Simulation summary

| Crystal | Symmetry | System | Functional | Remark | Principal ²⁹Si hyperfine value (smallest in size) [MHz] | Principal ²⁹Si hyperfine value (middle in size) [MHz] | Principal ²⁹Si hyperfine value (largest in size) [MHz] |
|---|---|---|---|---|---|---|---|
| 4H-SiC | P63mc | B on C's site next to Be on Si's site, 4H polytype, charge 0, spin 1/2, on the hexagonal site of Si and the quasi-cubic site of C, about Cs symmetry, nucleus: Si with 4 C at 1.86 to 1.90 Å, 3.68 Å from the atom with the most spin, mean of 2 alike | HSE06 hybrid DFT | this charge is never the stable one; probably depends on the cell's size; the isotropic part lacks core polarization | 9.67 | 11.5 | 11.7 |
| diamond cubic silicon | - | In–Te defect pair (InSi–TeSi), charge 0, spin 1/2, about C3v symmetry, nucleus: Si with 4 Si at 2.35 to 2.36 Å, 3.63 Å from the atom with the most spin, mean of 6 alike | HSE06 hybrid DFT | the cell is far too small for this state; the isotropic part lacks core polarization | -10.2 | -10.9 | -12.1 |